Calculated properties

At the rev-vdW-DF2 level, the band of the antisymmetric Mo-F stretch of F bonded to Mo (one mode per cell) at the reacting site after the step MoF6 → MoF5* + F* on bare ($\bar{1}$11) surface of monoclinic HfO$_2$ (1.3 nm² cell) (remark: other bonds also changed, which the equation doesn't show; the product may have lower forms) shows a mean internuclear distance r of the bonds taking part in the stretch of 1.858 Å.
At the HSE level, an O atom (bonded to 4 Hf at 2.13 to 2.37 Å; 2.1 Å from the defect's centre; 5.2 Å into the monoclinic HfO2 from the interface) at an O vacancy (charge +2; 5.9 Å into the monoclinic HfO2 from the interface) in a stack of monoclinic HfO$_2$(001) film on an amorphous SiO$_2$ substrate (remark: one small model of the interface) shows a ground-state intrinsic atomic orbital (IAO) charge on the oxygen atom of -0.84 e.
At the r²SCAN level, In migration by the vacancy mechanism in TaC (space group Fm-3m) (on C's site, paired with a vacancy of C) shows a q$_{Bader}$(In) at the transition state of -0.28 e, a magnetic moment of In at the transition state of 0 μ_B, a V$_{rel}$ (saddle point) of 22.1 Å3, a d$_{min}$(In-C) at the TS of 2.09 Å and a d$_{min}$(In-Ta) at the TS of 2.50 Å.
At the r2SCAN on r2SCAN+rVV10 geometries level, 2H-MoTe2 (P63/mmc) with I on 2.08% of the Te sites (5.4×10²⁰ cm⁻³) (bulk layered crystal, periodic array of neutral dopants, at the undoped r2SCAN+rVV10 lattice, no spin-orbit coupling) (remark: not checked against measurements) shows a number of conduction electrons per impurity atom of 1.
According to GGA-PBEsol, a single Pt adatom at a B step (with a triangular microfacet) of Hf(0001) has a closest Hf contact distance at the base of the step of 2.55 Å and an absolute value of the Hirshfeld magnetic moment at the step's foot of 0.00 μ_B.
At the HSE level, a germanium–oxygen divacancy in hexagonal GeO$_2$ (charge +1, spin 1/2, about C1 symmetry, nucleus: O with 2 Ge at 1.74 to 1.75 Å, 2.87 Å from the atom with the most spin) shows a ¹⁷O Fermi contact term of -11.1 MHz, a ¹⁷O anisotropic hfi parameter (A∥ − a)/2 of -2.66 MHz, a C$_Q$(¹⁷O) of -7.57 MHz, an electric field gradient asymmetry parameter of 0.60, a net unpaired spin inside the atomic Voronoi polyhedron of 0.015 electrons and a PAW-sphere s spin population of the atom of 0.001 electrons.
According to LAK on r2SCAN geometries, a Zn atom (bonded to 4 O at 1.90 to 2.09 Å) in amorphous Ga-Zn-O with Ga:Zn = 2:1 (defect-free, quenched sample 4) (remark: such values missed their lab check; a learned potential made the glass) has a ⁶⁷Zn quadrupole coupling C_Q (eQV_zz/h) of -21.0 MHz.
According to PBE0-D4//rev-vdW-DF2, solid Re(C10H8N)(CO)3 (C10H8N has SMILES C1=C[N-]C(=C2C=CC=C2)C=C1) (molecular crystal, space group P21/c, 4 formula units per primitive cell) (remark: the same calculation in rev-vdW-DF2 missed its lab check on differences between like compounds; melting and decomposition are ignored; this method overstates metal-organics' vapor pressures, on average over tenfold; a very soft mode may overstate the entropy and pressure) has a log₁₀(P$_{sat}$/Pa) at 25 °C of -1.7, a log₁₀(P$_{sat}$/Pa) at 50 °C of -0.2, a log₁₀(P$_{sat}$/Pa) at 100 °C of 2.2, a log₁₀(P$_{sat}$/Pa) at 150 °C of 4.0 and an equilibrium sublimation temperature at p = 1 Torr of 372 K.
According to PBEsol on HSE06 geometries, the complex formed by N on the O site and N on the O site in cubic Y$_2$O$_3$ (charge +1, spin 1/2, about C2 symmetry, nucleus: O with 4 Y at 2.21 to 2.34 Å, 3.07 Å from the atom with the most spin, mean of 2 alike) has a ¹⁷O Fermi contact term of 0.39 MHz, a ¹⁷O anisotropic hfi parameter (A∥ − a)/2 of -0.19 MHz, a C$_Q$(¹⁷O) of 0.56 MHz and a net unpaired spin inside the atomic Voronoi polyhedron of -0.001 electrons.
According to rev-vdW-DF2, the reaction N2H4* → NH2NH* + H* on Ir(211) precovered with 9.1 NH per nm² (1.09 nm² cell) (remark: this method missed its lab check on clean surfaces' barriers; the layer rearranges into a higher form than its reference, and a lower one may exist; any barrier to entering the layer is left out) has a TS energy vs. gas-phase reactant of 0.09 eV.
According to LDA, planar-constrained hexagonal h-GaN with 16.7% of the cations replaced by Sb (stress-free, one quasi-random Ga40Sb8N48 cell) (remark: not checked against measurements) has a unit-cell dimension a of 3.265 Å and a c-axis length of 5.337 Å.
According to optB88-vdW//rev-vdW-DF2, C$_2$H$_6$_ad → C$_2$H$_5$_ad + H_ad on the (010) facet of ScSi terminated by both Sc and Si (axis lengths c < a < b) (remark: not checked against measurements) has an energy change of the surface reaction, each species adsorbed on its own of -0.13 eV.
At the r²SCAN level, vacancy-mediated In diffusion in Ta$_2$AlC (space group P6$_3$/mmc) (on Al's site, paired with a vacancy of Al) (remark: not checked against measurements; activation energies built on it missed their lab check) shows a migration barrier within the (001) plane of 0.67 eV and a highest transition-state energy among the impurity hops, referenced to the ground-state impurity–vacancy complex of 0.55 eV.
According to r²SCAN, an O atom (bonded to 3 Ga; 2.95 Å from the defect) at interstitial H (charge +1; as a hydroxyl; nearest metals Ga at 2.4 Å, Ga at 2.5 Å, Ga at 2.9 Å, Ga at 3.0 Å and Ga at 3.0 Å) in amorphous Ga-Zn-O with Ga:Zn = 5:1 (remark: such values missed their lab check; a learned potential made the glass) has a ¹⁷O C_Q of 5.49 MHz and a quadrupolar asymmetry parameter η$_Q$ of 0.18.
According to HISS, a near-interface Ge dangling-bond defect backed by one Ge and two Si at SiO$_2$ on relaxed Si$_{0.5}$Ge$_{0.5}$(001) (0.5 Å into the Si0.5Ge0.5 from interface 2, total charge +1, reaction: Ge-H + H in a bond of the channel → bare Ge + H2) (remark: one path at one site in one model; the reactants have a lower arrangement; the same calculation in HSE06 missed its lab check) has an E$_{initial}$ w.r.t. isolated dangling bond (q = 0) + H$_2$(g) + hole at the Si$_{0.5}$Ge$_{0.5}$ VB edge of -0.50 eV.
According to HSE06 on r2SCAN geometries, a primary knock-on gallium atom in GaN (space group P6$_3$mc) (wurtzite structure, bonded to 4 N, 192-atom cell at 0 K, kicked about 3° off [0001], 3° from pointing at a bonded neighbour, on a line that passes 0.1 Å from the N atom 1.9 Å ahead, one trajectory after a recoil of 42.8 eV) (remark: not checked against measurements) has a stored energy of the relaxed damage of 7.98 eV.